Computed values

When the dissociation of CClBrI₂⁻ into CBrI₂ and Cl⁻ in the gas phase is calculated with ωB97M-V//ωB97X-D3(BJ) (remark: not checked against measurements), the dissociation energy at 0 K is 1.13 eV.